Compound & Space group & System & Method & Remark & Result \\
\hline
K$_3$Ta(O$_2$)$_4$(213) surface & I-42m, tetragonal & - & DFT-r2SCAN & may be polar & surface energy γ 0.45 J m⁻² \\
CuHg$_2$AlSe$_4$ & I-4, tetragonal & - & HSE06+D3 & - & formation enthalpy -0.52 eV per atom \\
Zr$_4$Cu$_3$(001) surface & I4/mmm, tetragonal & - & DFT-r2SCAN & - & E$_{ads}$(H) from r2SCAN -0.48 eV \\
vysotskite (PdS) & P42/m & (210) surface & DFT-r2SCAN & - & surface energy γ 0.97 J m⁻² \\
NaGaCl$_4$(100) surface & P2$_1$2$_1$2$_1$, orthorhombic & - & r2SCAN+rVV10 & perhaps lowered by a distortion & surface energy γ 0.22 J m⁻² \\
C15 Laves phase BaPt$_2$(100) surface & - & - & DFT-r2SCAN & - & work function Φ 2.84 eV \\
BaC$_2$O$_2$N$_4$·3H$_2$O & P2$_1$/c, monoclinic & - & DFT-HSE06 & - & calculated band gap 5.90 eV \\
PbAl2Ge2O8 & P-3 & - & r2SCAN+rVV10 & - & shear modulus G 36 GPa; E 96 GPa \\
Cu2MoO4 & I41/amd & - & r2SCAN+rVV10, harmonic & relaxed again into space group Fddd, with a volume 20% smaller than its try's & r2SCAN frequency of the lowest optical mode at Γ (negative values denote imaginary frequencies) -41 cm⁻¹; r2SCAN maximum zone-center phonon frequency without the nonanalytic correction 916 cm⁻¹; lowest cell-doubling phonon frequency (r2SCAN, negative if imaginary) -24 cm⁻¹; wavenumber of the largest imaginary mode at the r²SCAN level (written as negative, 0 if absent) -41 cm⁻¹; ω$_{max}$ (r2SCAN) 925 cm⁻¹ \\
MgTiN$_2$(0001) surface & R-3m, rhombohedral & - & DFT-r2SCAN & - & surface energy γ 2.77 J m⁻² \\
Tl$_3$V$_5$O$_{14}$(0001) surface & P31m, trigonal & - & DFT-r2SCAN & - & surface energy γ 0.24 J m⁻² \\
La$_3$Ag$_3$Bi$_4$(321) surface & I-43d, cubic & - & DFT-r2SCAN & - & surface energy γ 0.86 J m⁻² \\
MgGeTeO$_6$(0001) surface & P312, trigonal & - & r2SCAN+rVV10 & - & surface energy γ 1.10 J m⁻² \\
HgWO$_4$ & C2/c, monoclinic & - & DFT-HSE06 & - & calculated band gap 3.66 eV \\
Ba$_{16}$Cu$_{32}$O$_{31}$S & Imm2, orthorhombic & - & DFT-HSE06 & - & formation enthalpy -1.41 eV per atom \\
Tl3ScSe3 & P21/m & (001) surface & DFT-r2SCAN & - & ionization potential (IP) 4.21 eV \\